DFT results

Q: What does PBEsol on HSE06 geometries give for substitutional Ru on the Ga site in hexagonal gallium mononitride (charge +2, spin 1/2, about Cs symmetry, nucleus: Ga with 4 N at 1.92 to 2.05 Å, 3.24 Å from the atom with the most spin, mean of 2 alike) (remark: the isotropic part lacks core polarization)?
A: The isotropic ⁶⁹Ga hyperfine coupling a is 40.3 MHz and the axial ⁶⁹Ga hyperfine coupling b (A∥ = a + 2b) is 7.20 MHz.

Task: estimate the PBEsol on HSE06 geometries result for the Mg-Hf pair (Mg<sub>Ga</sub>–Hf<sub>Ga</sub>) in beta-gallia [#12] (charge +1, spin 1/2, on the Ga site with 6 O at a mean 2.00 Å and the Ga site with 6 O at a mean 2.00 Å, about C1 symmetry, nucleus: Ga with 6 O at 1.93 to 2.09 Å, 2.09 Å from the atom with the most spin) (remark: the isotropic part lacks core polarization).
Answer: isotropic ⁶⁹Ga hyperfine coupling a -40.0 MHz and axial ⁶⁹Ga hyperfine coupling b (A∥ = a + 2b) -0.39 MHz

Q: What does PBEsol on HSE06 geometries give for As on Ga's site next to interstitial H in zinc-blende GaAs [F-43m] (charge 0, spin 1/2, about C3v symmetry, nucleus: Ga with 4 As at 2.44 to 2.46 Å and 1 H at 2.62 Å, 2.46 Å from the atom with the most spin, mean of 3 alike) (remark: this charge is never the stable one; the isotropic part lacks core polarization)?
A: The isotropic ⁶⁹Ga hyperfine coupling a is -17.0 MHz and the axial ⁶⁹Ga hyperfine coupling b (A∥ = a + 2b) is -0.02 MHz.